Calculated properties

formula, system, method, remark, result
amorphous SiO2 sandwiched between Ru(0001) electrodes with 1.1 additional O atoms/nm², O atom (bonded to 1 Si at 1.60 Å and 1 Ti at 1.85 Å with an angle of 140°; bonded to the added Ti; 3.4 Å into the amorphous SiO2 from the electrode's outer plane) at Ti on Si's site (2.6 Å into the amorphous SiO2 from the electrode's outer plane) in a stack, PBEsol ΔSCF on r2SCAN geometries, atoms' shifts narrowly missed their lab check; one small model of the interface, "O 1s core-level shift relative to the same atom in the defect-free structure -1.31 eV; O 1s ΔBE, initial-state part (with defect minus without, same atom) -0.47 eV; final-state (screening) contribution to the O 1s binding energy shift relative to the same atom in the defect-free structure -0.84 eV"
vapor-phase conversion of Mo(CH2CHCH2)4 and Si2H6 into MoH(CH2CHCH2)3 and CH2CHCH2SiH2SiH3 by exchange of ligands, -, ωB97X-D3(BJ), -, newly formed Mo–H bond distance in product 1 1.68 Å; Mayer bond order (MBO) of the newly formed Mo–H bond in the first product 0.90; charge on Mo in the first product from Hirshfeld population analysis 0.49 e; distance between the newly bonded Si and C atoms in the second product 1.89 Å; Si–C Mayer bond order in the second product (new bond) 1.04; Hirshfeld charge of the reaction-site Si atom in the second product 0.23 e